## In3AlGa2Se6, sheet
DFT-PBE results
remark: doubtful: the cell and its end members may not have kept one structure
ΔE_mix vs. isostructural 2D InGaSe2 and 2D InAlSe2: -2.889 meV per atom